First-principles data

Ti6Si2P (space group P-62m) was studied in DFT (r2SCAN), where its interband contribution to ε2 at 0.5 eV equals 58, its interband contribution to ε2 at 0.75 eV equals 43, its interband contribution to ε2 at 1 eV equals 34, its interband contribution to ε2 at 1.25 eV equals 46, its interband contribution to ε2 at 1.5 eV equals 39 and its interband contribution to ε2 at 2 eV equals 17.
Within r2SCAN+rVV10, C26H28N6 (space group P-1) is found to have an elastic stiffness constant C11 of 26.6 GPa, an elastic stiffness constant C12 of 4.2 GPa, an elastic stiffness constant C13 of 4.9 GPa, an elastic stiffness constant C22 of 20.0 GPa, an elastic stiffness constant C23 of 12.8 GPa and an elastic stiffness constant C33 of 18.6 GPa.